Computed values

| Formula | Space group | Case | Functional | Remark | Result |
|---|---|---|---|---|---|
| Mo3Al | Pm-3n, no. 223 | H bound to the Al vacancy | PBEsol on rescaled r2SCAN geometries | not checked against measurements | log10 of the vacancy concentration per host atom required to trap 50% of the H at 100 °C -14.0; log10 of the vacancy concentration per host atom required to trap 50% of the H at 400 °C -8.0; log10 of the vacancy concentration per host atom required to trap 50% of the H at 800 °C -5.2 |
| Mo self-diffusion along the Σ17 (530)[001] symmetric tilt grain boundary in bcc Mo | - | - | PBEsol | the same calculation in r2SCAN missed its lab check | activation enthalpy of diffusion in the [001] direction, including any defect formation enthalpy 2.30 eV; activation enthalpy of diffusion in the [3-50] direction, including any defect formation enthalpy 2.51 eV |
| Nb(110) with 3.3 Cl per nm² on its terrace | - | etch step *NbCl4 + *Cl → NbCl5(g) (the Nb is an adatom, and takes Cl from the terrace), 1.23 nm² cell | RPBE//r2SCAN+rVV10 | not checked against measurements; its electronic state is in doubt | reaction energy to the adsorbed product in its most stable configuration found 0.71 eV; negative of the adsorption energy of the gaseous product in its most stable adsorbed form found 3.25 eV |
| gaseous trifluoroacetylacetone (enol) (Htfac) | - | O atom (bonded to C; accepting an H bond from O), isolated molecule | r2SCAN on r2SCAN+rVV10 geometries | - | ground-state q_Bader(O) -1.14 e; Bader charge on O in the core-hole state, including the charge of the hole -0.68 e |
| gaseous SiMe3(vinyl) | - | name: vinyltrimethylsilane | binary-encounter-Bethe (BEB) theory on Hartree-Fock orbitals with an ωB97M-V threshold | not checked against measurements | electron-impact TICS at 10 eV 0.0448 Å²; electron-impact TICS at 12 eV 0.450 Å²; electron-impact TICS at 15 eV 1.88 Å²; electron-impact TICS at 20 eV 5.75 Å²; electron-impact TICS at 30 eV 11.3 Å²; electron-impact TICS at 50 eV 15.8 Å² |
| Zn adatom on substrate-free graphene with a 5/7-ring tilt grain boundary of misorientation 21.8° | - | at the transition state for passing through | r2SCAN+rVV10 | - | d⊥ from the sheet mid-plane 0.48 angstrom; QB(Zn) 0.97 e; Hirshfeld spin moment of Zn 0.00 Bohr magnetons; M_tot 0 Bohr magnetons; distance of closest approach between Zn and C atoms 1.85 angstrom; energy cost of deforming the sheet 10.08 eV |
| amorphous mixed oxide of indium, gallium and zinc in the atomic proportions 4:1:1 | - | O atom (bonded to 4 In; 3.76 Å from the defect) at interstitial H (charge -1; as a hydroxyl; nearest metals In at 2.6 Å, In at 2.6 Å, Zn at 2.7 Å, In at 2.8 Å and In at 2.8 Å) | LAK on r2SCAN geometries | such values missed their lab check; a learned potential made the glass; metals trap two of the electrons, and in HSE06 such forms are almost never as stable as charge +1; the sign means little, as η is near 1 | C_Q(¹⁷O) 1.23 MHz |
| O vacancy binding two H atoms in a-InGaZnO4 | - | - | DD-PBE0 | a learned potential made the glass; not checked against measurements; some of its traps are shallow in r2SCAN, and may ionise in a larger cell | σ[ε(+2/0)], site-to-site 0.23 eV; std. dev. of ε(+2/0) across sites, each charge state taken after any hop to lower energy 0.27 eV |